DFT results

* HfWCoSi2 [I-4m2], -1.5% biaxial strain in the (001) plane: PBEsol strain normal to the (001) plane 1.623 %
* CrTiCN [Cm], -2.4% biaxial strain in the (001) plane: PBEsol net moment 0.00 μB per atom
* TiAgAl [P3m1]: PBEsol volume 16.2 Å³ per atom
* Mo1 N2 Nb1 [P6<sub>3</sub>/mmc], +1.5% biaxial strain parallel to (0001): PBE strain normal to the (0001) plane -0.717 %